Simulation summary

LiCo2O4 [C2/c] was studied in r2SCAN+U, where its bulk over shear modulus equals 2.00, its longitudinal sound speed equals 7.38 km/s, its transverse sound speed equals 4.05 km/s, its mean sound speed equals 4.51 km/s, its Debye temperature equals 645 K and its minimum lattice thermal conductivity equals 2.0 W/(m K).
CoGaO3 [R-3] was studied in r2SCAN+U, where its bulk over shear modulus equals 2.04, its longitudinal sound speed equals 8.01 km/s, its transverse sound speed equals 4.36 km/s, its mean sound speed equals 4.86 km/s, its Debye temperature equals 694 K and its minimum lattice thermal conductivity equals 2.1 W/(m K).
Ag1 F6 Ni1 [R-3, rhombohedral] was studied in r2SCAN+U, where its bulk over shear modulus equals 1.37, its longitudinal sound speed equals 3.92 km/s, its transverse sound speed equals 2.38 km/s, its mean sound speed equals 2.63 km/s, its Debye temperature equals 340 K and its minimum lattice thermal conductivity equals 0.91 W/(m K).
Ag1 Al1 Se4 Si1 [I-4, tetragonal] was studied in r2SCAN+rVV10, where its bulk over shear modulus equals 2.03, its longitudinal sound speed equals 3.82 km/s, its transverse sound speed equals 2.08 km/s, its mean sound speed equals 2.32 km/s, its Debye temperature equals 239 K and its minimum lattice thermal conductivity equals 0.53 W/(m K).
Ru1 Si1 Ti1 [P-62m, hexagonal] was studied in DFT (r2SCAN) (remark: metallic, and in good metals electrons carry most of the heat), where its bulk over shear modulus equals 2.04, its longitudinal sound speed equals 7.16 km/s, its transverse sound speed equals 3.90 km/s, its mean sound speed equals 4.35 km/s, its Debye temperature equals 535 K and its minimum lattice thermal conductivity equals 1.4 W/(m K).
C8H8OS2 [P2_1, monoclinic] was studied in r2SCAN+rVV10, where its bulk over shear modulus equals 1.94, its longitudinal sound speed equals 3.68 km/s, its transverse sound speed equals 2.03 km/s, its mean sound speed equals 2.26 km/s, its Debye temperature equals 311 K and its minimum lattice thermal conductivity equals 0.92 W/(m K).
Within DFT (r2SCAN), In1 O6 Pd1 Sr2 [P2_1/c, monoclinic] is found to have a bulk over shear modulus of 2.57, a longitudinal sound speed of 5.99 km/s, a transverse sound speed of 3.03 km/s, a mean sound speed of 3.40 km/s, a Debye temperature of 429 K and a minimum lattice thermal conductivity of 1.2 W/(m K).
Within DFT (r2SCAN), Ru1 Te6 Ti3 [R-3, rhombohedral] (remark: metallic, and in good metals electrons carry most of the heat) is found to have a bulk over shear modulus of 1.31, a longitudinal sound speed of 4.04 km/s, a transverse sound speed of 2.49 km/s, a mean sound speed of 2.74 km/s, a Debye temperature of 282 K and a minimum lattice thermal conductivity of 0.60 W/(m K).
Cd1 Cs1 Pr1 Te3 [Cmcm, orthorhombic] was studied in r2SCAN+rVV10, where its bulk over shear modulus equals 1.62, its longitudinal sound speed equals 2.59 km/s, its transverse sound speed equals 1.51 km/s, its mean sound speed equals 1.68 km/s, its Debye temperature equals 147 K and its minimum lattice thermal conductivity equals 0.27 W/(m K).
Within DFT (r2SCAN), Al6 Mo1 Nb1 [P4/mmm, tetragonal] (remark: metallic, and in good metals electrons carry most of the heat) is found to have a bulk over shear modulus of 1.29, a longitudinal sound speed of 7.80 km/s, a transverse sound speed of 4.81 km/s, a mean sound speed of 5.31 km/s, a Debye temperature of 636 K and a minimum lattice thermal conductivity of 1.6 W/(m K).
Within DFT (r2SCAN), Fe2RuZnC [P4/mmm] (remark: metallic, and in good metals electrons carry most of the heat) is found to have a bulk over shear modulus of 2.00, a longitudinal sound speed of 6.23 km/s, a transverse sound speed of 3.41 km/s, a mean sound speed of 3.81 km/s, a Debye temperature of 499 K and a minimum lattice thermal conductivity of 1.4 W/(m K).
Within DFT (r2SCAN), YScN2 [P4/mmm] is found to have a bulk over shear modulus of 1.30, a longitudinal sound speed of 8.57 km/s, a transverse sound speed of 5.28 km/s, a mean sound speed of 5.83 km/s, a Debye temperature of 735 K and a minimum lattice thermal conductivity of 1.9 W/(m K).
Within r2SCAN+rVV10, Ge1 Se3 Sn1 [P-31m, trigonal] (remark: metallic, and in good metals electrons carry most of the heat) is found to have a bulk over shear modulus of 2.13, a longitudinal sound speed of 3.04 km/s, a transverse sound speed of 1.63 km/s, a mean sound speed of 1.82 km/s, a Debye temperature of 183 K and a minimum lattice thermal conductivity of 0.40 W/(m K).
Within r2SCAN+U, Fe1 O14 Sr6 Ti3 [P4mm, tetragonal] (remark: metallic, and in good metals electrons carry most of the heat) is found to have a bulk over shear modulus of 1.68, a longitudinal sound speed of 7.25 km/s, a transverse sound speed of 4.17 km/s, a mean sound speed of 4.64 km/s, a Debye temperature of 590 K and a minimum lattice thermal conductivity of 1.6 W/(m K).
MnCO3 [P2/c] was studied in r2SCAN+U, where its bulk over shear modulus equals 3.11, its longitudinal sound speed equals 6.59 km/s, its transverse sound speed equals 3.13 km/s, its mean sound speed equals 3.52 km/s, its Debye temperature equals 475 K and its minimum lattice thermal conductivity equals 1.5 W/(m K).
SrScSi4N7 [P63mc] was studied in DFT (r2SCAN), where its bulk over shear modulus equals 1.49, its longitudinal sound speed equals 9.73 km/s, its transverse sound speed equals 5.79 km/s, its mean sound speed equals 6.41 km/s, its Debye temperature equals 855 K and its minimum lattice thermal conductivity equals 2.4 W/(m K).
Cs2 Cu2 Te4 Zr1 [C222, orthorhombic] was studied in r2SCAN+rVV10, where its bulk over shear modulus equals 1.58, its longitudinal sound speed equals 2.99 km/s, its transverse sound speed equals 1.75 km/s, its mean sound speed equals 1.94 km/s, its Debye temperature equals 180 K and its minimum lattice thermal conductivity equals 0.35 W/(m K).
Within DFT (r2SCAN), Cr4 Ge1 S8 [F-43m, cubic] is found to have a bulk over shear modulus of 1.59, a longitudinal sound speed of 5.60 km/s, a transverse sound speed of 3.28 km/s, a mean sound speed of 3.63 km/s, a Debye temperature of 409 K and a minimum lattice thermal conductivity of 0.97 W/(m K).
Si1 Ta2 Zr1 [Cmcm, orthorhombic] was studied in DFT (r2SCAN) (remark: metallic, and in good metals electrons carry most of the heat), where its bulk over shear modulus equals 1.96, its longitudinal sound speed equals 5.20 km/s, its transverse sound speed equals 2.87 km/s, its mean sound speed equals 3.20 km/s, its Debye temperature equals 362 K and its minimum lattice thermal conductivity equals 0.88 W/(m K).
Within r2SCAN+U, Ca1 Cr1 O7 P2 [P-1, triclinic] is found to have a bulk over shear modulus of 1.83, a longitudinal sound speed of 5.86 km/s, a transverse sound speed of 3.29 km/s, a mean sound speed of 3.66 km/s, a Debye temperature of 478 K and a minimum lattice thermal conductivity of 1.3 W/(m K).
Within DFT (r2SCAN), Al4 Au3 Sr2 Zn1 [P-4m2, tetragonal] (remark: metallic, and in good metals electrons carry most of the heat) is found to have a bulk over shear modulus of 2.60, a longitudinal sound speed of 3.99 km/s, a transverse sound speed of 2.01 km/s, a mean sound speed of 2.26 km/s, a Debye temperature of 244 K and a minimum lattice thermal conductivity of 0.59 W/(m K).
Within DFT (r2SCAN), Fe9 Nb2 Sc1 [R-3m, rhombohedral] (remark: metallic, and in good metals electrons carry most of the heat) is found to have a bulk over shear modulus of 1.75, a longitudinal sound speed of 6.12 km/s, a transverse sound speed of 3.48 km/s, a mean sound speed of 3.87 km/s, a Debye temperature of 483 K and a minimum lattice thermal conductivity of 1.3 W/(m K).
Ba2 O6 Sr1 Ta1 [P2_1/c, monoclinic] was studied in DFT (r2SCAN), where its bulk over shear modulus equals 2.58, its longitudinal sound speed equals 4.92 km/s, its transverse sound speed equals 2.49 km/s, its mean sound speed equals 2.79 km/s, its Debye temperature equals 326 K and its minimum lattice thermal conductivity equals 0.85 W/(m K).
Within r2SCAN+rVV10, Cl1 La1 Po1 [P4/nmm, tetragonal] is found to have a bulk over shear modulus of 2.03, a longitudinal sound speed of 3.67 km/s, a transverse sound speed of 2.00 km/s, a mean sound speed of 2.23 km/s, a Debye temperature of 215 K and a minimum lattice thermal conductivity of 0.45 W/(m K).